Within r2SCAN+U, MnLaGeO5 [P-1] is found to have a calculated rate of change of the minimum vertical gap with the natural logarithm of volume of 0.10 eV, a d(log moment)/d(log volume) of 0.21 and a K of 122 GPa.
Within r2SCAN, Zn2MgCaO4 [I-42m] is found to have a calculated rate of change of the minimum vertical gap with the natural logarithm of volume of -0.58 eV and a K of 88.6 GPa.
BeCdSn2As4 [I-42m] was studied in r2SCAN+rVV10, where its calculated rate of change of the minimum vertical gap with the natural logarithm of volume equals -3.85 eV and its K equals 64.5 GPa.
ditantalum pentoxide [C2/m] was studied in r2SCAN, where its calculated rate of change of the minimum vertical gap with the natural logarithm of volume equals 4.52 eV and its K equals 214 GPa.
Within r2SCAN, In2CaAs2O7 [R32] is found to have a calculated rate of change of the minimum vertical gap with the natural logarithm of volume of -0.81 eV and a K of 45.4 GPa.
VTe3 [P21/c] was studied in r2SCAN+rVV10, where its calculated rate of change of the minimum vertical gap with the natural logarithm of volume equals 0.10 eV, its d(log moment)/d(log volume) equals 0.35 and its K equals 27.0 GPa.
MnCa3O4 [Pmmm] was studied in r2SCAN+U, where its calculated rate of change of the minimum vertical gap with the natural logarithm of volume equals 3.56 eV, its d(log moment)/d(log volume) equals 0.09 and its K equals 126 GPa.
strontium metatantalate [P-31m] was studied in r2SCAN, where its calculated rate of change of the minimum vertical gap with the natural logarithm of volume equals -0.56 eV and its K equals 88.7 GPa.
lanthanum dititanate [Cmc21] was studied in r2SCAN, where its calculated rate of change of the minimum vertical gap with the natural logarithm of volume equals 3.36 eV and its K equals 133 GPa.
NiV2O6 [P-1] was studied in r2SCAN+U, where its calculated rate of change of the minimum vertical gap with the natural logarithm of volume equals 3.50 eV, its d(log moment)/d(log volume) equals -0.09 and its K equals 105 GPa.
Within r2SCAN, ZnBeSe2 [Cm] is found to have a calculated rate of change of the minimum vertical gap with the natural logarithm of volume of -5.06 eV and a K of 71.8 GPa.
ZnSeO3·H2O [P21/c] was studied in r2SCAN+rVV10, where its calculated rate of change of the minimum vertical gap with the natural logarithm of volume equals 1.87 eV and its K equals 28.8 GPa.
WYN3 [Pmc21] was studied in r2SCAN, where its calculated rate of change of the minimum vertical gap with the natural logarithm of volume equals 2.14 eV and its K equals 150 GPa.
Na4P2Se6 [Cmce] was studied in r2SCAN+rVV10, where its calculated rate of change of the minimum vertical gap with the natural logarithm of volume equals 1.01 eV and its K equals 21.0 GPa.
FeZnCuLaO6 [Pc] was studied in r2SCAN+U, where its calculated rate of change of the minimum vertical gap with the natural logarithm of volume equals 5.69 eV, its d(log moment)/d(log volume) equals -0.22 and its K equals 111 GPa.
Within r2SCAN+U, VSb3P6O24 [P1] is found to have a calculated rate of change of the minimum vertical gap with the natural logarithm of volume of -4.57 eV, a d(log moment)/d(log volume) of 0.00 and a K of 67.6 GPa.
Within r2SCAN+U, VLa2CaO6 [P21/c] is found to have a calculated rate of change of the minimum vertical gap with the natural logarithm of volume of 1.40 eV, a d(log moment)/d(log volume) of 0.52 and a K of 144 GPa.
aluminium orthovanadate [P-1] was studied in r2SCAN, where its calculated rate of change of the minimum vertical gap with the natural logarithm of volume equals -2.40 eV and its K equals 119 GPa.
HfMnSr2S5 [Cmc21] was studied in r2SCAN, where its calculated rate of change of the minimum vertical gap with the natural logarithm of volume equals 4.60 eV, its d(log moment)/d(log volume) equals 0.12 and its K equals 41.7 GPa.
Within r2SCAN+rVV10, MoW3Se2S6 [P3m1] is found to have a calculated rate of change of the minimum vertical gap with the natural logarithm of volume of -2.08 eV and a K of 40.7 GPa.
Within r2SCAN+rVV10, CdDyCsSe3 [Cmcm] (remark: 4f levels left out) is found to have a calculated rate of change of the minimum vertical gap with the natural logarithm of volume of -1.09 eV and a K of 26.2 GPa.
GaLi3GeO5 [Pna21] was studied in r2SCAN, where its calculated rate of change of the minimum vertical gap with the natural logarithm of volume equals -2.43 eV and its K equals 84.2 GPa.
Pb5Zr3Ti2O15 [Cm] was studied in r2SCAN, where its calculated rate of change of the minimum vertical gap with the natural logarithm of volume equals 1.86 eV and its K equals 114 GPa.
Within r2SCAN, ZnCu2O4 [I41/amd] is found to have a calculated rate of change of the minimum vertical gap with the natural logarithm of volume of 1.83 eV and a K of 81.5 GPa.